DFT results

Compound; Space group; Case; Theory; Softest optical mode frequency at q = 0 (negative if unstable) [cm^-1]
Cu2O; Pn-3m; -; SOGGA; 67.02
Sc3NiCu2; Cmmm; -; PET-OMat-S (machine-learned potential); 42.39
Sn2ScLiO6; R3; +2.4% uniaxial strain along [0001]; r2SCAN meta-GGA; 162.2
CuLaBaO4; I4mm; -; DFT (PBEsol); 96.29
Ca2YGa3; P4/mmm; -; DFT (PBEsol); 83.97
ordered Sr2.5Ca0.5Ag2Zn; C2/m; -; PET-OMat-S (machine-learned potential); 32.14
ordered GaSe0.25S0.75; Cm; -; rVV10; 65.62
CuPtTi4; P4/mmm; on the lattice of Ti4PtAg; HSE06 hybrid DFT; 89.76
Ni3Fe5; R32; -; r2SCAN meta-GGA; 98.38
InTi2NbB; P4/mmm; -; HSE06 hybrid DFT; 131.0
IrRh2Ga3; P4/mmm; -; HSE06 hybrid DFT; 71.25
NaSrIrH6; F-43m; -; DFT-LDA; 142.2